TaNbTiVO8 (Cm)
functional: DFT (PBEsol)
density of states within about 0.4 eV of the Fermi level: 0.370 states/eV per atom
spin polarisation near the Fermi level: 56.44 %
largest spin moment on one atom: 1.856 μB
energy of mixing from Nb2TiVO8 and Ta2TiVO8 in the Cm structure: 0.045 meV/atom

Nb2Si3C5 (Imm2), B substituting for C (site 3 of 3), 4% B
functional: r2SCAN meta-GGA
remark: doubtful: the cells may differ in a second way, such as a distortion that only some of them made, so their differences needn't come from the stated change
density of states within about 0.4 eV of the Fermi level: 0.348 states/eV per atom

Ni2Al5 (P63/mmc), Co substituting for Ni (9-fold site), 1 in 8
functional: optB88-vdW
density of states within about 0.4 eV of the Fermi level: 0.345 states/eV per atom

Pt3 S1 Se5 (P3m1, trigonal), P_S center, on 1 of 4 sublattice sites
functional: PBE+D3(BJ)
density of states within about 0.4 eV of the Fermi level: 0.233 states/eV per atom

Ti₂AlC MAX phase
functional: DFT (PBE)
density of states within about 0.4 eV of the Fermi level: 0.402 states/eV per atom

C1 Ge2 Si1 (P4̄m2, tetragonal), P_Ge center, on 1 of 16 sublattice sites
functional: DFT-LDA
density of states within about 0.4 eV of the Fermi level: 0.129 states/eV per atom

N6 Nb2 Ta3 V1 (P3, trigonal)
functional: DFT (PBE)
density of states within about 0.4 eV of the Fermi level: 0.161 states/eV per atom

Co1 Ni3 Pd1 Pt3 (P4̄m2, tetragonal), Cu_Pt center (next to 4 Ni, 4 Pd and 4 Pt), doped with 8.33% copper
functional: DFT (PBEsol)
density of states within about 0.4 eV of the Fermi level: 1.292 states/eV per atom
spin polarisation near the Fermi level: -44.64 %
net spin moment of the cell: 20.47 μB
largest spin moment on one atom: 1.903 μB

Se1 Te3 Zr2 (P3m1, trigonal), Nb_Zr center (next to 6 Te), doped with 25% niobium
functional: PBE+D3(BJ)
density of states within about 0.4 eV of the Fermi level: 0.579 states/eV per atom

Nb1 S2 Se2 W1 (P3m1, trigonal)
functional: GFN1-xTB (tight binding)
density of states within about 0.4 eV of the Fermi level: 0.522 states/eV per atom

Ge5 Sn3 (Amm2, orthorhombic), Cuᵢ (q = 0) center, 32-atom simulation cell
functional: DFT (PBEsol)
density of states within about 0.4 eV of the Fermi level: 0.170 states/eV per atom

HfTiN (Cmmm), Nb substituting for Hf, 1 in 8
functional: WC
density of states within about 0.4 eV of the Fermi level: 0.473 states/eV per atom

NbSiC2 (Cm)
functional: DFT (PBEsol)
density of states within about 0.4 eV of the Fermi level: 0.347 states/eV per atom

Ag (Fm-3m), Au substituting for Ag, 1 in 27
functional: rev-vdW-DF2
remark: doubtful
density of states within about 0.4 eV of the Fermi level: 0.268 states/eV per atom

C3 Ge2 Si5 (P3m1, trigonal), Si_C (q = 0) center (site 1 of 3), 30-atom simulation cell
functional: DFT (PBE)
density of states within about 0.4 eV of the Fermi level: 0.220 states/eV per atom

Pd1 Pt1 Si2 (Cc, monoclinic)
functional: SCAN
density of states within about 0.4 eV of the Fermi level: 0.246 states/eV per atom

Co8 Nb1 Ti3 (P4̄m2, tetragonal)
functional: DFT-LDA
density of states within about 0.4 eV of the Fermi level: 1.415 states/eV per atom

Al1 N2 Zr1 (P3̄m1, trigonal), C_N center, doped with 12.5% carbon
functional: DFT (PBE)
density of states within about 0.4 eV of the Fermi level: 0.235 states/eV per atom

ThSbSe (P4/nmm), neutral Sb vacancy, 24-atom cell
functional: r2SCAN meta-GGA
density of states within about 0.4 eV of the Fermi level: 0.496 states/eV per atom

Li1 Mg7 (P6̄m2, hexagonal), Zr_Li center, doped with 25% zirconium
functional: r²SCAN+D3(BJ)
density of states within about 0.4 eV of the Fermi level: 0.404 states/eV per atom

NbW2CN2 (P-6m2)
functional: DFT-LDA
density of states within about 0.4 eV of the Fermi level: 0.266 states/eV per atom

Mo1 S3 Ta1 Te1 (P3m1, trigonal), Br_S center (site 3 of 3), on 1 of 12 sublattice sites
functional: r²SCAN+D3(BJ)
density of states within about 0.4 eV of the Fermi level: 0.258 states/eV per atom

PtSeS (P3m1), Sb substituting for S (site 2 of 3), 8.33% Sb
functional: r²SCAN+D3(BJ)
density of states within about 0.4 eV of the Fermi level: 0.173 states/eV per atom

Al3 N1 P1 Sb1 (Cm, monoclinic), V_P (q = 0) center, 36-atom simulation cell
functional: DFT (PBEsol)
density of states within about 0.4 eV of the Fermi level: 0.183 states/eV per atom

A15 Zr₃Sn
functional: r2SCAN meta-GGA
density of states within about 0.4 eV of the Fermi level: 1.229 states/eV per atom

Hf1 Si2 (C2/c, monoclinic), As_Si center (next to 4 Hf and 4 Si), on 1 of 20 sublattice sites
functional: r2SCAN meta-GGA
density of states within about 0.4 eV of the Fermi level: 0.270 states/eV per atom

Al2 C1 N1 Ti4 (P3̄m1, trigonal), Sn_Al center, on 1 of 8 sublattice sites
functional: r2SCAN meta-GGA
density of states within about 0.4 eV of the Fermi level: 0.402 states/eV per atom

Co6 Ti1 W1 (P4/mmm, tetragonal), Hf_Ti center, on 1 of 4 sublattice sites
functional: DFT (PBE)
density of states within about 0.4 eV of the Fermi level: 1.081 states/eV per atom

C4 Nb1 Ta3 (P6̄m2, hexagonal), O_C center (next to 5 Ta), on 1 of 16 sublattice sites
functional: DFT-LDA
density of states within about 0.4 eV of the Fermi level: 0.437 states/eV per atom

C1 Ge3 (C2/m, monoclinic), Sb_Ge center (4-fold site), doped with 16.7% antimony
functional: r2SCAN meta-GGA
density of states within about 0.4 eV of the Fermi level: 0.144 states/eV per atom

C2 Ge2 Si3 Sn1 (P3m1, trigonal)
functional: DFT (PBE)
density of states within about 0.4 eV of the Fermi level: 0.128 states/eV per atom

Bi1 Na1 (P4/mmm, tetragonal)
functional: LAK
density of states within about 0.4 eV of the Fermi level: 0.342 states/eV per atom